formula  system  functional  remark  lattice thermal conductivity at 300 K (1e21 defects/cm³) [W/(m K)]
3C-SiC  Be_C defect, neutral, 2 unpaired electrons  PBEsol (partly with r2SCAN force constants) + T-matrix and Boltzmann transport  the same calculation in r2SCAN missed its lab check; leaves out scattering by the defect's spin or reorientation; may not be converged in the phonon mesh; rough, as it's largely extrapolated to long waves; from a small supercell, whose images affect the defect strongly  42.4